Simulation summary

At the r2SCAN+rVV10 level, the (100) surface of Sc3PS3 (space group Pm-3m) shows a surface energy γ of 0.80 J/m2. According to r²SCAN, the β-tantalum heminitride (21-31) surface has a surface energy γ of 2.82 J/m2. According to r²SCAN, the WTc3 (210) surface (space group No. 131) has a surface energy γ of 3.14 J/m2. According to r²SCAN, the InRhS3 (110) surface (space group No. 141) has a surface energy γ of 0.65 J/m2. According to r²SCAN, the Sr5CaPb2O8 (310) surface (space group No. 121) has a surface energy γ of 0.64 J/m2. According to r²SCAN, the (100) surface of Sn4As3Se (space group I4/mmm) has a surface energy γ of 0.33 J/m2. At the r²SCAN level, the C11b tungsten silicide (101) surface shows a surface energy γ of 2.27 J/m2. According to r²SCAN, the KSr3Ti2Ta2O12 (001) surface (space group No. 115) has a surface energy γ of 1.16 J/m2. At the PBEsol level, the ZnSc8Hf6N15 (10-2) surface (space group No. 12) shows a surface energy γ of 1.49 J/m2. According to r²SCAN, the half-Heusler yttrium palladium bismuthide (100) surface has a surface energy γ of 1.03 J/m2. According to r²SCAN, the Fe2Al3Si (111) surface (space group No. 227) has a surface energy γ of 1.64 J/m2. According to r²SCAN, the ScGa7N8 (021) surface (space group No. 8) has a surface energy γ of 1.73 J/m2. At the r²SCAN level, the Ba2YBiO6 (001) surface (space group No. 12) shows a surface energy γ of 1.06 J/m2. At the r²SCAN level, the Sr3In4Ga2As6 (100) surface (space group No. 15) shows a surface energy γ of 0.74 J/m2. At the r²SCAN level, the PtSbAs (210) surface (space group No. 198) (remark: may be polar) shows a surface energy γ of 1.29 J/m2. According to r²SCAN, the (100) surface of Sr6Mg23In (space group Fm-3m) has a surface energy γ of 0.63 J/m2. According to r²SCAN, the Mn3Co3Ge2P (11-21) surface (space group No. 189) has a surface energy γ of 1.36 J/m2. According to r²SCAN, the Mg6Cd2SeS7 (100) surface (space group No. 115) has a surface energy γ of 0.60 J/m2. At the r²SCAN level, the (112) surface of TbReCo (space group Cmcm) shows a surface energy γ of 1.94 J/m2. At the r²SCAN level, the Be2SiS4 (100) surface (space group No. 121) shows a surface energy γ of 0.48 J/m2. According to r²SCAN, the SrBe4ZrO7 (21-30) surface (space group No. 186) has a surface energy γ of 1.64 J/m2. According to r²SCAN, the (111) surface of MgHgSi (space group F-43m) has a surface energy γ of 0.48 J/m2. Experiment gives Zr (α (hcp), P63/mmc) a mean surface energy of 1.9 J/m². At the r2SCAN+D4 level, the (20-21) surface of omega-Zr (space group P6/mmm) shows a surface energy γ of 1.91 J/m2. At the r²SCAN level, the La2Pd15Au2 (0001) surface (space group No. 166) shows a surface energy γ of 1.42 J/m2. According to r²SCAN, the (100) surface of Zn2Sn2AsP3 (space group C2) has a surface energy γ of 0.81 J/m2. At the r²SCAN level, the Zn2I3Cl3 (001) surface (space group No. 5) (remark: may be polar) shows a surface energy γ of 0.30 J/m2. At the r²SCAN level, the KPaO3 (11-20) surface (space group No. 167) shows a surface energy γ of 1.02 J/m2. At the r2SCAN+rVV10 level, the SnSiF6 (10-11) surface (space group No. 166) (remark: perhaps lowered by a distortion) shows a surface energy γ of 0.39 J/m2. According to r²SCAN, the half-Heusler HfCoSb (110) surface (no spin) has a surface energy γ of 1.94 J/m2. According to r2SCAN+U, a (010) slab of NiCr2O7 (nickel(II) dichromate) (space group No. 2) has a surface energy γ of 0.22 J/m2. According to r²SCAN, the Mg7Mn3V3O13 (4-1-32) surface (space group No. 146) has a surface energy γ of 1.07 J/m2. At the r²SCAN level, the YTcRu (112) surface (space group No. 46) shows a surface energy γ of 2.02 J/m2.